DFT results

r2SCAN run on cubic W2Co21B6 (Fm-3m) (remark: the crystal is unstable) finished: energy given off on taking up solid S = 1.26 eV per S atom